First-principles data

DFT-LDA gives a 2D sheet of SnSb<sub>2</sub>Se<sub>2</sub>Te<sub>2</sub> (+0.8% uniaxial strain along a shortest lattice vector) (remark: doubtful) an ionization potential of 4.8 eV.

HSE06@PBE predicts that a 2D sheet of W<sub>3</sub>S<sub>4</sub>Se<sub>2</sub> (remark: doubtful) has an ionization potential of 5.4 eV.

HSE06@PBE gives a 2D sheet of AgInI<sub>2</sub> (+1.6% uniaxial strain along a shortest lattice vector, other dimensions held) an ionization potential of 6.0 eV.

GGA-PBE gives a 2D sheet of ordered SnS<sub>0.5</sub>Se<sub>0.5</sub> (+3.2% uniaxial strain in its plane, at right angles to a shortest lattice vector, other dimensions held) an ionization potential of 4.5 eV.

GGA-PBE predicts that a 2D sheet of WTe<sub>2</sub> (+3% biaxial strain in its plane) has an ionization potential of 4.2 eV.

GGA-PBEsol predicts that a 2D sheet of Tl<sub>2</sub>Ga<sub>2</sub>SSe<sub>3</sub> (remark: doubtful) has an ionization potential of 6.3 eV.

GGA-PBE gives a 2D sheet of MnBiSbTe<sub>4</sub> an ionization potential of 4.4 eV.

HSE06@PBE predicts that a 2D sheet of TlI has an ionization potential of 5.8 eV.

r2SCAN+D4 gives a sheet of Bi5SbTe9 an ionization potential of 5.5 eV.

PBE+D3 predicts that a sheet of GeSe (remark: doubtful) has an ionization potential of 5.3 eV.

BLYP predicts that a sheet of WAsBr (+0.5% biaxial strain in its plane) (remark: doubtful) has an ionization potential of 5.4 eV.

HSE gives a 2D sheet of ordered Hf<sub>0.5</sub>Zr<sub>0.5</sub>S<sub>2</sub> an ionization potential of 7.0 eV.

revPBE gives a 2D sheet of Sb<sub>2</sub>Te<sub>3</sub> an ionization potential of 5.0 eV.

GGA-PBEsol gives a 2D sheet of Sn<sub>2</sub>PtS<sub>4</sub>Se<sub>2</sub> an ionization potential of 6.2 eV.

GGA-PBEsol predicts that a sheet of PbSnI6 (+1.2% biaxial strain in its plane) has an ionization potential of 6.2 eV.

HSE predicts that a 2D sheet of Sn<sub>2</sub>Ge<sub>2</sub>P<sub>2</sub>IBr (-0.75% biaxial strain in its plane) (remark: doubtful) has an ionization potential of 5.4 eV.

GGA-PBEsol predicts that a sheet of PbSeO3 has an ionization potential of 6.3 eV.

HSE gives a 2D sheet of ordered TiS<sub>1.5</sub>Se<sub>0.5</sub> (remark: doubtful: this k-mesh is coarse for a metal) an ionization potential of 5.9 eV.

GGA-PBEsol gives a sheet of HfSn2Se6 an ionization potential of 6.0 eV.

GGA-PBE predicts that a 2D sheet of GeBi<sub>2</sub>Se<sub>2</sub>Te<sub>2</sub> (remark: doubtful) has an ionization potential of 4.7 eV.

WC gives a 2D sheet of BaSiCS (on the lattice of PbSiCS) (remark: doubtful) an ionization potential of 4.7 eV.

rSCAN gives a 2D sheet of NiBr<sub>2</sub> an ionization potential of 6.5 eV.

HSE gives a 2D sheet of TiBr<sub>2</sub> (+1.2% uniaxial strain along a shortest lattice vector) an ionization potential of 4.8 eV.

HSE06@PBE predicts that a 2D sheet of GeP has an ionization potential of 6.0 eV.

TPSS predicts that a 2D sheet of CdInAlS<sub>4</sub> (remark: doubtful) has an ionization potential of 5.3 eV.

GGA-PBEsol predicts that a sheet of Sb2SeTe2 (-1.5% biaxial strain in its plane) (remark: doubtful) has an ionization potential of 4.8 eV.

HSE06@PBE predicts that a sheet of Bi3SbS6 (remark: doubtful) has an ionization potential of 6.5 eV.

GGA-PBEsol gives a 2D sheet of CdAs<sub>2</sub>SnS<sub>6</sub> an ionization potential of 5.7 eV.

WC gives a sheet of Hf3SnS8 an ionization potential of 6.6 eV.

HSE06@PBE gives a 2D sheet of GeAsSe an ionization potential of 6.2 eV.

GGA-PBE predicts that a 2D sheet of HfSSe (+3.2% uniaxial strain along a shortest lattice vector) has an ionization potential of 5.8 eV.

optB86b-vdW gives a 2D sheet of InSbSe<sub>2</sub>Te (remark: doubtful) an ionization potential of 5.8 eV.